| compound | space group | theory | G-modulus [GPa] | Young's modulus E [GPa] |
|---|---|---|---|---|
| Ba₄As₂Te | Cc, #9 | r2SCAN+rVV10 | 20 | 50 |